Calculated properties

Na3NiAu2Bi3 (space group P-62m)
functional: r2SCAN
atomic volume: 23 Å^3/atom

Nb2Co3Al (space group P63/mmc)
functional: r2SCAN
atomic volume: 14 Å^3/atom